At the PBEsol level, a (010) slab of SnCa (Cmcm, orthorhombic) (22.6 Å thick film) shows a density of states within about 0.2 eV of the Fermi level of 0.465 states/eV per atom.

At the PBE level, ZrGeSi (Fdd2, orthorhombic) shows a density of states within about 0.2 eV of the Fermi level of 0.345 states/eV per atom.

According to LDA, a (100) slab of Si2CGe (Pmn21, orthorhombic) (11.7 Å thick film) has a density of states within about 0.2 eV of the Fermi level of 0.106 states/eV per atom.

According to LDA, a 2D sheet of ZrSeTe (P3m1, trigonal) (thickness of 2 layers) has a density of states within about 0.2 eV of the Fermi level of 0.265 states/eV per atom.

According to PBEsol, a (010) slab of MoW (Cmmm, orthorhombic) (11.2 Å thick film) has a density of states within about 0.2 eV of the Fermi level of 0.756 states/eV per atom.

At the PBEsol level, a (11-20) slab of MoWTa (P3m1, trigonal) (6.8 Å thick film) shows a density of states within about 0.2 eV of the Fermi level of 0.994 states/eV per atom.

According to PBEsol, a (111) slab of fluorite-type Sn2Pt (Fm-3m, cubic) (11.2 Å thick film) has a density of states within about 0.2 eV of the Fermi level of 0.415 states/eV per atom.

According to PBE, Al2Cu (Immm) has a density of states within about 0.2 eV of the Fermi level of 0.340 states/eV per atom and a mean Fermi velocity of 10.83 10⁵ m/s.

According to LDA, a (010) slab of NiPdGeSi (P21/m, monoclinic) (6.9 Å thick film) has a density of states within about 0.2 eV of the Fermi level of 0.464 states/eV per atom.

According to PBE, a (11-20) slab of Mo2CrVN4 (P-3m1, trigonal) (7.0 Å thick film) (remark: doubtful) has a density of states within about 0.2 eV of the Fermi level of 0.718 states/eV per atom.

At the PBE level, CuCo9 (Amm2, orthorhombic) shows a density of states within about 0.2 eV of the Fermi level of 0.790 states/eV per atom, a spin polarisation near the Fermi level of -59.10 % and a largest spin moment on one atom of 1.691 μB.

At the PBEsol level, a (010) slab of Mo2W2NbTa (Amm2, orthorhombic) (4.5 Å thick film) shows a density of states within about 0.2 eV of the Fermi level of 1.180 states/eV per atom.

At the PBE+rVV10L level, a thin film exposing the (100) face of Ni2GeSi (slab thickness of about 9 Å) shows a density of states within about 0.2 eV of the Fermi level of 0.375 states/eV per atom.

At the r2SCAN level, C16 NiZr2 (I4/mcm, tetragonal) shows a density of states within about 0.2 eV of the Fermi level of 0.967 states/eV per atom.

According to LDA, a (101) slab of PtRh (P4/mmm, tetragonal) (20.3 Å thick film) has a density of states within about 0.2 eV of the Fermi level of 1.887 states/eV per atom.

At the LDA level, a (001) slab of Al5Co2 (C2/m, monoclinic) (17.8 Å thick film) shows a density of states within about 0.2 eV of the Fermi level of 0.479 states/eV per atom.

According to PBE, a (010) slab of Al6Ni3CoRu2 (Cmmm, orthorhombic) (18.7 Å thick film) has a density of states within about 0.2 eV of the Fermi level of 0.428 states/eV per atom.

According to PBE, Pb2Al2La (P-3m1, trigonal) has a density of states within about 0.2 eV of the Fermi level of 0.476 states/eV per atom, a shear modulus (Hill average) of 23.65 GPa, a Young's modulus (Hill average) of 60.29 GPa, an elastic constant C11 of 75.90 GPa, an elastic constant C12 of 31.80 GPa and an elastic constant C13 of 30.93 GPa.

At the r2SCAN level, a (010) slab of TiSi (Cmmm, orthorhombic) (6.3 Å thick film) shows a density of states within about 0.2 eV of the Fermi level of 0.660 states/eV per atom.

At the r2SCAN+SOC level, a (100) slab of Ge2SiC (Pmn21, orthorhombic) (6.2 Å thick film) shows a density of states within about 0.2 eV of the Fermi level of 0.203 states/eV per atom.

At the PBE level, Ti2HfC3 (P-3m1, trigonal) shows a density of states within about 0.2 eV of the Fermi level of 0.149 states/eV per atom.

According to PBE, a (11-20) slab of NiRu2 (P-3m1, trigonal) (5.3 Å thick film) has a density of states within about 0.2 eV of the Fermi level of 1.442 states/eV per atom.

At the optB88-vdW level, a (100) slab of CrTiO4 (Cmmm, orthorhombic) (12.7 Å thick film) shows a density of states within about 0.2 eV of the Fermi level of 0.361 states/eV per atom, a spin polarisation near the Fermi level of 100 % and a largest spin moment on one atom of 1.978 μB.

According to rev-vdW-DF2, a 2D sheet of TaSnTiS6 (R3, rhombohedral) (1 ML) has a density of states within about 0.2 eV of the Fermi level of 0.203 states/eV per atom.